DFT results

[r²SCAN] Fe2PdAg (space group P4/nmm) (remark: the magnetic order is undecided): largest local moment = 3.16 μB, μ_0M_s = 0.00 T, magnitude of the spin polarization at the Fermi level = 0.00 %, FM stabilisation energy against the most favourable competing order = -2 meV per magnetic atom
[r²SCAN] Fe6CoRh2 (space group #139): largest local moment = 3.15 μB, μ_0M_s = 2.24 T, magnitude of the spin polarization at the Fermi level = 49 %, FM stabilisation energy against the most favourable competing order = 83 meV per magnetic atom
[r2SCAN+rVV10] Ni2MoSe5 (space group P-3m1): largest local moment = 0.59 μB, μ_0M_s = 0.00 T, magnitude of the spin polarization at the Fermi level = 0.00 %, FM stabilisation energy against the most favourable competing order = -17 meV per magnetic atom
[r²SCAN] AuRuO2 (space group #31): largest local moment = 1.07 μB, μ_0M_s = 0.00 T, magnitude of the spin polarization at the Fermi level = 0.00 %
[r²SCAN] ordered SrLaFe4Ge1.5Si2.5 (space group #99): largest local moment = 2.63 μB, μ_0M_s = 0.00 T, magnitude of the spin polarization at the Fermi level = 0.00 %, FM stabilisation energy against the most favourable competing order = -11 meV per magnetic atom
[r²SCAN] Co4Si3 (space group #148): largest local moment = 1.63 μB, μ_0M_s = 0.63 T, magnitude of the spin polarization at the Fermi level = 100 %, FM stabilisation energy against the most favourable competing order = 64 meV per magnetic atom
[r2SCAN+rVV10] ScCoBi7 (space group #143): largest local moment = 1.92 μB, μ_0M_s = 0.08 T, magnitude of the spin polarization at the Fermi level = 22 %, FM stabilisation energy against the most favourable competing order = 166 meV per magnetic atom
[r2SCAN+rVV10] MnPo2 (space group P-3m1): largest local moment = 3.86 μB, μ_0M_s = 0.43 T, magnitude of the spin polarization at the Fermi level = 57 %, FM stabilisation energy against the most favourable competing order = 98 meV per magnetic atom
[GGA-PBEsol] Mg5Nb3O12 (space group #161): largest local moment = 0.15 μB, μ_0M_s = 0.05 T, magnitude of the spin polarization at the Fermi level = 72 %, FM stabilisation energy against the most favourable competing order = 9 meV per magnetic atom
[r²SCAN] Ta2MnCoRu4 (space group P4/mmm): largest local moment = 3.72 μB, μ_0M_s = 0.69 T, magnitude of the spin polarization at the Fermi level = 48 %, FM stabilisation energy against the most favourable competing order = 13 meV per magnetic atom
[r²SCAN] WFe2B4 (space group #71): largest local moment = 1.85 μB, μ_0M_s = 0.00 T, magnitude of the spin polarization at the Fermi level = 0.00 %, FM stabilisation energy against the most favourable competing order = -89 meV per magnetic atom
[r2SCAN+U] TlWO3 (space group #88): largest local moment = 0.43 μB, μ_0M_s = 0.14 T, magnitude of the spin polarization at the Fermi level = 72 %, FM stabilisation energy against the most favourable competing order = 25 meV per magnetic atom
[r²SCAN] GaMo3O6 (space group #12) (remark: the magnetic order is undecided): largest local moment = 0.07 μB, μ_0M_s = 0.02 T, magnitude of the spin polarization at the Fermi level = 7 %, FM stabilisation energy against the most favourable competing order = 2 meV per magnetic atom
[r2SCAN+rVV10] YBiCo2Se5 (space group P21/m): largest local moment = 2.32 μB, μ_0M_s = 0.00 T, magnitude of the spin polarization at the Fermi level = 0.00 %, FM stabilisation energy against the most favourable competing order = -121 meV per magnetic atom
[r2SCAN+rVV10] NiCuAuSe (space group #65): largest local moment = 0.60 μB, μ_0M_s = 0.00 T, magnitude of the spin polarization at the Fermi level = 0.00 %, FM stabilisation energy against the most favourable competing order = -31 meV per magnetic atom
[r²SCAN] GdNi2O4 (space group Fd-3m): largest local moment = 6.81 μB, μ_0M_s = 1.43 T, magnitude of the spin polarization at the Fermi level = 100 %, FM stabilisation energy against the most favourable competing order = 10 meV per magnetic atom
[r²SCAN] ZrNbO4 (space group #15): largest local moment = 0.43 μB, μ_0M_s = 0.00 T, FM stabilisation energy against the most favourable competing order = -8 meV per magnetic atom
[r2SCAN+U] CuNi2CrO6 (space group I41/amd): largest local moment = 1.58 μB, μ_0M_s = 0.00 T
[r2SCAN+U+rVV10] Ni2Mo2Cl11 (space group #2): largest local moment = 2.06 μB, μ_0M_s = 0.06 T, FM stabilisation energy against the most favourable competing order = -58 meV per magnetic atom
[r2SCAN+U+rVV10] Sr4Mn2NCl9 (space group #113): largest local moment = 3.75 μB, μ_0M_s = 0.00 T, FM stabilisation energy against the most favourable competing order = -268 meV per magnetic atom
[r²SCAN] CaIr2O5 (space group P2/m): largest local moment = 0.36 μB, μ_0M_s = 0.01 T, magnitude of the spin polarization at the Fermi level = 3 %
[r2SCAN+U] Li2FeO3 (space group #14): largest local moment = 3.30 μB, μ_0M_s = 0.00 T, FM stabilisation energy against the most favourable competing order = -38 meV per magnetic atom
[r2SCAN+rVV10] CmSI (space group #14): largest local moment = 6.71 μB, μ_0M_s = 0.00 T, FM stabilisation energy against the most favourable competing order = -9 meV per magnetic atom
[r2SCANh] Zn3Mn5O8 (space group I-43m): largest local moment = 4.00 μB, μ_0M_s = 0.00 T, FM stabilisation energy against the most favourable competing order = -149 meV per magnetic atom
[r2SCAN+U] Sr2Fe2O5 (space group Pbcm): largest local moment = 3.90 μB, μ_0M_s = 0.00 T, FM stabilisation energy against the most favourable competing order = -238 meV per magnetic atom; vs experiment: Sr2Fe2O5 (Pnma): ordered moment = 4.5 μB (for Fe, 77 K)
[r2SCAN+U] Y3MnO6 (space group #15): largest local moment = 3.27 μB, μ_0M_s = 0.00 T, FM stabilisation energy against the most favourable competing order = -7 meV per magnetic atom
[r2SCAN+U+rVV10] MoSeF7 (space group #156): largest local moment = 1.68 μB, μ_0M_s = 0.00 T, FM stabilisation energy against the most favourable competing order = -2 meV per magnetic atom
[r²SCAN] Ba5NiO2 (space group #2) (remark: the magnetic order is undecided): largest local moment = 0.70 μB, μ_0M_s = 0.00 T, magnitude of the spin polarization at the Fermi level = 46 %
[r²SCAN] W2CrCu3 (space group #1): largest local moment = 3.03 μB, μ_0M_s = 0.04 T, magnitude of the spin polarization at the Fermi level = 3 %
[GGA-PBEsol] NbMnSi (space group #189): largest local moment = 1.47 μB, μ_0M_s = 0.00 T, magnitude of the spin polarization at the Fermi level = 0.00 %, FM stabilisation energy against the most favourable competing order = -55 meV per magnetic atom
[r²SCAN] Ti7Si3 (space group #186) (remark: the magnetic order is undecided): largest local moment = 0.13 μB, μ_0M_s = 0.07 T, magnitude of the spin polarization at the Fermi level = 28 %, FM stabilisation energy against the most favourable competing order = 0.0 meV per magnetic atom
[r²SCAN] FeCoAu2 (space group I4/mmm) (remark: the magnetic order is undecided): largest local moment = 3.28 μB, μ_0M_s = 1.02 T, magnitude of the spin polarization at the Fermi level = 39 %